First-principles data

Within r2SCAN meta-GGA, Nb at the (11-21)[1-100] symmetric tilt grain boundary in hcp Ru (substituting on the most compressed Ru site, one solute atom per 0.84 nm²) (remark: this method missed its lab check) is found to have a solute segregation energy, referenced to a substitutional site in bulk Ru (negative values favour segregation) of -0.10 eV. Re dopant at the coincident-lattice interphase boundary between Ru(0001) and body-centred cubic Ta(110) (area per solute 0.76 nm², surface cell ratio 6:5, relative rotation 19.5°, residual Ta strain 0.2% / -1.8%) was studied in r2SCAN meta-GGA (remark: not checked against measurements; an idealized interface, with no sites tried inside the Ta), where its ΔE_seg for the most stable segregation site, bulk Ru substitutional reference (negative = attractive) equals -0.05 eV.